First-principles data

At the PET-OMAD-S (machine-learned potential) level, In5PSb4 (No. 160) shows a shear modulus (Hill average) of 20.35 GPa, a Young's modulus (Hill average) of 52.90 GPa, an elastic constant C11 of 74.44 GPa, an elastic constant C12 of 28.58 GPa, an elastic constant C13 of 27.11 GPa and an elastic constant C33 of 82.51 GPa.

At the GGA-PBEsol level, La4ZnAs4O (No. 215) shows a volume of 24.5 Å³/atom.

According to PET-OMat-S (machine-learned potential), Zr3BiN (No. 63) has a bulk modulus of 109 GPa.

At the PBE+U level, MgCd2Zn3Se6 (No. 157) shows an electron effective mass of 0.13 m_e.